Computed values

crystal  symmetry  system  functional  remark  result
gaseous CF3C(O)CCOH  -  10 Pa in 100 Pa of N2  unimolecular rate theory on ωB97M(2)//PBE0-D3(BJ)  the same calculation in ωB97M-V missed its lab check on main-group rates; faster routes may be missing  upper bound on the total one-step unimolecular decomposition rate constant, as log10(k/s⁻¹), at 100 °C -24.0; upper bound on the total one-step unimolecular decomposition rate constant, as log10(k/s⁻¹), at 200 °C -14.8; upper bound on the total one-step unimolecular decomposition rate constant, as log10(k/s⁻¹), at 300 °C -8.9; upper bound on the total one-step unimolecular decomposition rate constant, as log10(k/s⁻¹), at 400 °C -4.7; lower bound on the temperature at which the total one-step unimolecular decomposition rate reaches 0.01 s⁻¹ 490 °C
reaction of CH3C(O)OOH with GeH4 in water to give CH3COOH and GeH3(OH)  -  undissociated molecules at 1 mol/L in pure water, no explicit solvent  r2SCAN-D4/SMD//B3LYP-D4  checked against only a few measurements  free-energy change ΔG from reactants to products at 25 °C -344.9 kJ/mol
low-density amorphous InGaZnO4 (5.24 g/cm³)  -  O atom (bonded to 1 In, 1 Ga and 2 Zn at 1.87 to 2.21 Å), defect-free, quenched sample 2  LAK on r2SCAN geometries  such values missed their lab check; a learned potential made the glass  ¹⁷O quadrupole coupling constant (C_Q) 3.09 MHz
Pca2₁ Hf0.5Zr0.5O2 with 6.25% Yb on cation sites, compensated by vacancies on 1.56% of O sites  -  stress-free, one quasi-random Hf15Zr15Yb2O63 cell, uniform polarization reversal with oxygen crossing the cation planes, through Pbcm  r2SCAN+rVV10  not checked against measurements  polarization reversal barrier 149.6 meV per formula unit; end-point energy difference of the switching path (final minus initial) at fixed dopant arrangement 3.2 meV per formula unit; spontaneous polarization Ps (half the switched charge along c) 66.4 μC/cm2
ZB GaAs  -  C_As-H_i associate, charge 0, C3v symmetry, local vibrational mode: the 2nd highest of 4, a bend or wag of H across its bond to C, 2-fold degenerate  RPBE at r2SCAN's lattice  -  harmonic frequency calculated in the 64-atom host supercell with one k-point 765 cm⁻¹
Na + Ti system (two neutral atoms in free space)  -  lowest electronic state found, spin-unrestricted  scalar-relativistic r2SCAN  -  total spin squared ⟨S²⟩ at an interatomic distance of 2.6 Å 3.94
monoclinic Al8Mo3  C2/m  point defect C_i, cell with β = 101°  r2SCAN + defect scattering theory  not checked against measurements; only the initial slope, as a whole at.% may add far less; may not be converged with the cell's size  direction-averaged residual resistivity per atomic percent in the dilute limit 6590 μΩ cm per at.%; a-axis residual resistivity per atomic percent in the dilute limit 4560 μΩ cm per at.%; Δρ0,b/c in the dilute limit 10100 μΩ cm per at.%; dilute-limit defect resistivity per at.% for current along c 5400 μΩ cm per at.%
gas-phase dissociative electron attachment e⁻ + ZnEtF → ZnF + C2H5⁻  -  -  B2GP-PLYP-D3(BJ)//ωB97X-D3(BJ)  not checked against measurements  thermochemical threshold at 0 K 3.28 eV
the aqueous cleavage of the Si-O bond of Si(OSiH3)3-OH (a cluster model of SiO2) by HF with H3PO4  -  3 further explicit waters, etchant at 1 mol/L, its parts already together, associative path  ωB97M-V/SMD//B3LYP-D4  this method missed its lab check  electronic energy of the entrance-channel complex relative to the separated-reactant asymptote -44.5 kJ/mol; Eel(TS1) − Eel(separated reactants) for Si–F bond formation with H transfer -16.8 kJ/mol; electronic energy ΔE of the first intermediate (an adduct) with the separated reactants as zero -34.6 kJ/mol; electronic energy of the second transition state (hydrogen transfer) with respect to the isolated reactants -31.2 kJ/mol; electronic energy of the second intermediate (adduct) relative to the isolated reactants -34.8 kJ/mol; ΔE(TS3) vs. separated reactants (2 H transfers) -25.3 kJ/mol
hydroxylated (111) surface of bixbyite In2O3 with 3.4 bridging OH groups per nm², following adsorption of 3.4 HF per nm²  -  1.78 nm² cell  r2SCAN+rVV10  a rebuilt layer, which a real surface needn't reach  mean net atomic charge (Bader) before modification, surface O that gains 1 added H neighbours -1.25 e; mean Bader charge of surface O bonded to 1 added H, after modification -1.26 e; mean d(O–In) of intact back bonds, pre-modification, surface O receiving 1 added H 2.167 Å; mean bond distance from surface O carrying 1 added H to its back-bonded In neighbours, intact bonds, after modification 2.214 Å
C54 TiSi2(001) with 8.3 H atoms per nm², deposited at random and annealed  -  mean of 2 samples, 157 Å² surface cell, with a the shortest axis and c the longest  PBEsol + Boltzmann transport  the same calculation in r2SCAN missed its lab check on pure metals; the bare face reconstructs in this cell  diffusivity of surface scattering, 1 - p (0 if perfectly specular) 0.760; surface-scattering contribution to the resistivity–thickness product per surface, thick-film limit, averaged over current directions 12.54 μΩ cm nm; resistivity increase due to surface scattering times film thickness, per surface, for thick films carrying current along [100] 13.97 μΩ cm nm; resistivity increase due to surface scattering times film thickness, per surface, for thick films carrying current along [010] 11.10 μΩ cm nm
gas-phase dissociative electron attachment e⁻ + MgCl(NMe2) → MgCl⁻ + NMe2  -  -  ωB97M-V//ωB97X-D3(BJ)  not checked against measurements  thermochemical threshold at 0 K 1.25 eV
gaseous SrCp2  -  name: bis(cyclopentadienyl)strontium  binary-encounter-Bethe (BEB) theory on Hartree-Fock orbitals with an ωB97M-V threshold  not checked against measurements  total electron-impact ionization cross section at 70 eV 25.6 Å²; total electron-impact ionization cross section at 100 eV 24.5 Å²; total electron-impact ionization cross section at 200 eV 19.0 Å²; total electron-impact ionization cross section at 500 eV 10.9 Å²; total electron-impact ionization cross section at 1000 eV 6.59 Å²
gas-phase reaction AlH2(MeCp) → AlH + MeCpH  -  MeCpH: 1-methylcyclopentadiene  r2SCAN+rVV10//PBE0-D3(BJ)  the same calculation in ωB97M-V missed its lab check on main-group barriers; the saddle lies below the separated products; a bond opens before this saddle, over an unknown barrier  enthalpy of activation at 298 K for a single step 199.2 kJ/mol
Cu  Fm-3m  Cu vacancy  PBEsol + dilute-defect thermodynamics with r2SCAN vibrations  the same calculation in r2SCAN missed its lab check on diffusion in compounds, but not in pure metals  log₁₀ of the thermal-equilibrium defect concentration at 400 °C, in defects per lattice site -9.0
freestanding (001)-oriented ZrO2 thin film 6 cation layers thick, cut from the ferroelectric orthorhombic Pca2_1 phase  -  polar axis c, with 2 H2O taken up on each face and 1 × (H⁺ taken off on the positive face and H⁺ added on the negative face) per 27 Å² cell  PBEsol on r2SCAN+rVV10 geometries  not checked against measurements; rough, as the bare film leaves this phase  reaction energy ΔE_rxn for H2O uptake (per cell, bare-film reference, negative if downhill) -6.170 eV
ligand substitution [Cu(H2O)4]⁺ + NO2⁻ → [Cu(NO2)(H2O)3] + H2O in aqueous solution  -  ligand, in any protonation state: nitrite  PBE0-D3(BJ)/SMD//B3LYP-D4 with 12 explicit outer waters  the same calculation in ωB97M-V/SMD missed its lab check; the method's mean absolute error on like measurements is 2.2 log units  binding constant expressed as log10 K at 25 °C 4.4
Ru at the coincidence interface of Cu(111) with Al-terminated α-Al2O3(0001)  -  substituting for Cu 1.4 Å from the interface plane, one solute atom per 0.72 nm², matched at 13:4 surface cells, rotated by 13.9°, Al2O3 strained by -4.2% and -4.2%  r²SCAN  not checked against measurements; an idealized interface, with no sites tried inside the Al2O3; the cell's two interfaces act on each other across the thin layer  segregation energy from substitutional solution in bulk copper (negative when the solute is bound) -0.08 eV
electron-induced dipolar dissociation (DD) of an isolated Ag(OH) molecule into Ag⁺ and [OH]⁻  -  -  CCSD(T)//ωB97X-D3(BJ)  not checked against measurements  thermochemical threshold at 0 K 8.17 eV
an O vacancy with added H near the interface of amorphous HfO2 on amorphous InGa3Zn2O8  -  5.8 Å into the amorphous HfO2 from interface 1  HSE06  one site in one model; a lower structure may be missing; the passivant doesn't stay bonded at the defect; not checked against measurements  H binding energy with EF at the valence band edge of a-InGa3Zn2O8 (free-atom reference, positive = bound) 5.74 eV; H binding energy with EF at midgap of a-InGa3Zn2O8 (free-atom reference, positive = bound) 4.31 eV; energy released on binding a free H atom, with the Fermi level at the conduction-band minimum of amorphous InGa3Zn2O8 2.88 eV
an isolated pair of neutral Sc and Nb atoms  -  lowest electronic state found  scalar-relativistic r2SCAN  -  HOMO energy at 2 Å -3.84 eV
cubic C  Fd-3m  point defect Na_C, charge +1, 2 unpaired electrons, no free-carrier scattering, 1e20 defects/cm³  r2SCAN + T-matrix and Boltzmann transport  this method missed its lab check on dopants that give free carriers; leaves out scattering by the defect's spin or reorientation; rough, as its spin state depends on the k-points  phonon thermal conductivity at room temperature with the defect's mass mismatch but unchanged force constants 1290 W/(m K); κ_lat at room temperature with the defect modeled as a pure force-constant perturbation 575 W/(m K)
(11-23)[1-100] symmetric tilt GB in hcp Os  -  -  r²SCAN  -  shortest osmium-osmium distance 2.48 Å
alpha-Ga2O3  R-3c  Sn on Ga's site, charge +1  PBEsol  -  shortest Sn–O distance around Sn (×3) 2.01 Å; stretching force constant between tin and each of its 3 nearest oxygen atoms 11.5 eV/Å²; distance from Sn to each of its 4th through 6th closest O neighbors 2.11 Å; Sn–O stretching force constant for the 4th to 6th nearest O atoms 6.1 eV/Å²
V adatom on a free-standing 1H-MoSe2 monolayer containing a single top-layer Se vacancy  -  at the transition state for passing through  r2SCAN+rVV10  -  signed height from the midplane of the layer, positive above 0.11 Å; net Bader charge of V 1.03 e; local magnetic moment on the V atom from Hirshfeld partitioning 0.44 μB; total magnetic moment 1 μB; minimum V–Mo separation 2.41 Å; minimum V–Se separation 2.46 Å
wz-AlN with O impurities on 6.25% of anion lattice sites, compensated by vacancies on 2.08% of cation lattice sites  -  (0001) film at +2% biaxial strain, Al47N45O3 cell, single domain  LDA  the same calculation in r2SCAN+rVV10 missed its lab check  d33,f along the film normal 7.10 pm/V
MoCl adsorbed on Mo(110) precovered with 7.1 Cl per nm²  -  1.12 nm² cell  rev-vdW-DF2  -  q_Bader(ads) -0.10 e; adsorption-induced work function shift Δφ 0.55 eV; highest harmonic vibrational frequency of the adsorbate 378 cm⁻¹
AlMe3 adsorbed on fluorinated bixbyite Y2O3(111), with 3.1 bridging F per nm²  -  coverage 0.52 per nm², intact  RPBE-D3//r2SCAN+rVV10  not checked against measurements; counts from the monomer, though the vapour can be largely dimers  adsorption energy E_ads (negative = exothermic) -2.03 eV
ferroelectric LiNbO3  -  point defect As_O  HSE06  a further charge may be stable; not checked against measurements  highest stable charge state 3 e; lowest stable charge state -1 e
gaseous TeO2Cl2  -  name: dichlorodioxotellurium  binary-encounter-Bethe (BEB) theory on Hartree-Fock orbitals with an ωB97M-V threshold  not checked against measurements  Maxwell-averaged electron ionisation rate coefficient ⟨σv⟩ at Te = 2 eV 1.2e-16 m³/s; Maxwell-averaged electron ionisation rate coefficient ⟨σv⟩ at Te = 3 eV 1.4e-15 m³/s; Maxwell-averaged electron ionisation rate coefficient ⟨σv⟩ at Te = 5 eV 1.1e-14 m³/s; Maxwell-averaged electron ionisation rate coefficient ⟨σv⟩ at Te = 10 eV 7e-14 m³/s
bare W(110) surface  -  C atom (bonded to 3 H and N; one of 2 alike) of intact adsorbed SiMe3(NMe2), coverage 0.88 per nm²  r2SCAN on r2SCAN+rVV10 geometries  -  C Bader charge (ground state) 0.24 e; net Bader charge of the core-ionized carbon atom, core-hole charge included -0.81 e; change in adsorbate Bader electron population from the ground state to the core-hole state (overestimates electron transfer) 0.46
amorphous Si3N4 with 4.3 NH2 and 4.3 NH per nm²  -  reaction CH3O3S* + H2 → MeSO3H + H* at a full inhibitor layer of methanesulfonic acid (bound by MeSO3H + NH2* → CH3SO3* + NH3; 3.4 per nm²), 1.16 nm² cell, gas at 10 Pa  transition-state theory on r2SCAN+rVV10  this method missed its lab check on layers' densities and losses; its edge-sharing tetrahedra may be unusually reactive; one patch of a glass that a learned potential made; the slab has a lower form  log10 k in s⁻¹ for the product desorption step at 250 °C 10.8; log10 of the reactive uptake coefficient at 250 °C -23.5